Compound & Symmetry & Theory & Im ε$_{inter}$ at ħω = 0.5 eV & Im ε$_{inter}$ at ħω = 0.75 eV & Im ε$_{inter}$ at ħω = 1 eV & Im ε$_{inter}$ at ħω = 1.25 eV & Im ε$_{inter}$ at ħω = 1.5 eV & Im ε$_{inter}$ at ħω = 2 eV \\
\hline
SrPdAg$_4$ & P-6m2, #187 & r2SCAN & 51 & 28 & 24 & 19 & 14 & 5.3 \\